Computed values

orthorhombic NiCoSi2 (Pmn2_1) by r2SCAN => B0 193 GPa
triclinic Mn13Si2 (P-1) by r2SCAN => B0 58 GPa
tetragonal YCa2O3 (I4/mmm) by r²SCAN+rVV10 => B0 136 GPa
NASICON-type NaTi2P3O12 by r2SCAN => B0 118 GPa
PbPtI6 (P-31c) by r²SCAN+rVV10 => B0 14 GPa
PbGaF7 (P21) by r²SCAN+rVV10 => B0 68 GPa
monoclinic Pt3Ni5 (P2/m) by r2SCAN => B0 215 GPa
Ti18Al5Sn7N9 (Amm2) by r2SCAN => B0 144 GPa
rhombohedral C4H2B3N3 (R3m) by r²SCAN+rVV10 => B0 133 GPa
cubic Fe3Si (Pm-3m) by r2SCAN => B0 169 GPa
orthorhombic Cm3NbO7 (C222_1) by r2SCAN => B0 138 GPa
triclinic TaCu16Gd7O32 (P1) by r²SCAN+U => B0 148 GPa
monoclinic ScBiO4 (P2/c) by r2SCAN => B0 151 GPa
monoclinic Ta2RbSbO8 (P2/c) by r²SCAN+rVV10 => B0 80 GPa
rhombohedral Tl4Rb3I7 (R3) by r2SCAN => B0 14 GPa
trigonal TcMo8S15 (P3m1) by r²SCAN+rVV10 => B0 64 GPa